C10H8CoN6O4S2 in P-1, (111) surface, ending in H (out of CHN) over H and C and, on the other side, ending in H over CHO, CN (out of CHN) and CHN
functional: r2SCAN+rVV10
surface energy γ̄ (mean of top and bottom surfaces): 0.24 J/m²
average tensile surface stress (τ_11 + τ_22)/2: 0.1 N/m

monoclinic Sb2AsS2 in No. 12, (20-1) face, Sb termination above SbAsS, from the bulk band edges
functional: r2SCAN+rVV10
electron affinity: 4.0 eV

SrHfxZr1−xO3 (x = 0.75) in No. 140, random-alloy phase
functional: r2SCAN meta-GGA
remark: The cell didn't keep the structure that is given, since the atoms of one kind of site moved 0.34 Å together, so its values are those of a distorted form
ΔE_mix: -3.7 meV per atom
alloy interaction parameter: -0.098 eV per shared site
mass density: 7.06 g/cc
(V − V_Vegard)/V_Vegard: 0.0 %

SbO(AsO4) in P212121, F on O's site, site 4a at 0.08 0.82 0.03, in the growth that favours it most
functional: r2SCAN with HSE06 band edges
remark: further charges may be stable
formation energy with the Fermi level at midgap: -0.49 eV

monoclinic HgCd2S3 in No. 9, sulfur-site nitrogen (NS), site at 0.37 0.25 0.63, multiplicity 4, Wyckoff letter a
functional: HSE06 hybrid DFT
(3+/2+) defect level above the top of the valence band: 0.35 eV
(3+/2+) defect level below the bottom of the conduction band: 1.17 eV

gallium mononitride, pair made of gallium-site iron and gallium-site carbon (FeGa–CGa)
functional: r2SCAN meta-GGA
(2+/+) defect level above the top of the valence band: 0.13 eV
(+/0) defect level above the top of the valence band: 1.71 eV

cubic GaAl3As4 in No. 215, aluminum antisite on the gallium site (AlGa), in the growth limit that most favours this defect
functional: r2SCAN with HSE06 band edges
formation energy with the Fermi level at midgap: -0.01 eV

hexagonal tantalum diboride, dilute tantalum-site niobium (NbTa)
functional: r2SCAN meta-GGA
enthalpy of solution at saturation: -0.14 eV
change in volume on solute incorporation: 0.3 Å³ per solute atom
strongest solute–vacancy binding energy among neighboring sites: -0.05 eV

Tb3Cu3Sb4 in I-43d, Tb on Cu's site
functional: r2SCAN with HSE06 band edges
remark: further charges may be stable
number of unpaired non-4f electrons (q = +2): 0.00
number of unpaired non-4f electrons (q = +1): 1

ScxMg1−xSe (x = 0.233) in No. 225, random-alloy phase
functional: r2SCAN meta-GGA
mean separation between nearest-neighbor scandium and selenium atoms: 2.77 Å
mean separation between nearest-neighbor magnesium and selenium atoms: 2.73 Å

orthorhombic YNiC2 in No. 38, (011) face, Ni termination above C
functional: r2SCAN meta-GGA
E_vac − E_F: 3.8 eV

orthorhombic Ca3InP3 in No. 62, indium interstitial (In_i), in the growth limit that most favours this defect
functional: r2SCAN with HSE06 band edges
formation energy in the +3 charge state with the Fermi level at the valence band maximum: -0.32 eV
formation energy in the +1 charge state with the Fermi level at the valence band maximum: 1.71 eV
formation energy in the 0 charge state with the Fermi level at the valence band maximum: 3.14 eV
formation energy in the -2 charge state with the Fermi level at the valence band maximum: 6.15 eV
formation energy in the -3 charge state with the Fermi level at the valence band maximum: 7.67 eV